Computed values

Calculations on YSc4Zn5(001) surface in P4/mmm, no. 123 (top layer Zn, then Sc and, on the other side, top layer Y, then Zn) with r²SCAN yield a mean surface energy of 1.52 J/m² and a mean tensile surface stress averaged over directions of 1.4 N/m.
Calculations on a vacancy on the iridium sublattice in Ti2RhIrAs2 in Pm, no. 6 (site 1b at 0.69 0.5 0.56) with r2SCAN with HSE06 band edges yield a unpaired electrons (charge +1) of 0.00 and a unpaired electrons (charge 0) of 1.